Simulation summary

According to MACE-MPA-0 (machine-learned potential), Ca₂Zn₃Si [#166] (remark: without LO-TO splitting) has a highest Γ-point phonon frequency of 223 cm^-1.

According to DFT-PBEsol, KVOBr₃Cl [#1] (under biaxial strain of +1.5% in the (001) plane) (remark: without LO-TO splitting) has a highest Γ-point phonon frequency of 966 cm^-1.

At the DFT-PBEsol level, β-aluminium titanate (biaxially strained by +1.5% in the (100) plane, cell otherwise fixed) (remark: without LO-TO splitting) shows a highest Γ-point phonon frequency of 839 cm^-1.

At the PET-MAD-S 1.6 (machine-learned potential) level, Si2CN4 [Aea2] (+2.4% uniaxial strain along [100], other dimensions held) (remark: without LO-TO splitting) shows a highest Γ-point phonon frequency of 2241 cm^-1.

According to SevenNet-0 (machine-learned potential), InGaAlVAs₄ [#6] (+0.8% uniaxial strain parallel to [100]) (remark: without LO-TO splitting) has a highest Γ-point phonon frequency of 285 cm^-1.

At the PET-OMat-S (machine-learned potential) level, ordered LiIn₀.₇₅Ga₀.₂₅ [#123] (remark: doubtful: it relaxed to a cell whose proportions differ from the given one's by over 8%; without LO-TO splitting) shows a highest Γ-point phonon frequency of 324 cm^-1.

At the MACE-MPA-0 (machine-learned potential) level, Co₃CuAl₂ [#99] (biaxially strained by +3% in the (001) plane, cell otherwise fixed) (remark: without LO-TO splitting) shows a highest Γ-point phonon frequency of 258 cm^-1.

At the PET-MAD-S 1.6 (machine-learned potential) level, KNaCd₂Bi₂ [#99] (with the lattice vectors of KNaMg₂Bi₂) (remark: without LO-TO splitting) shows a highest Γ-point phonon frequency of 132 cm^-1.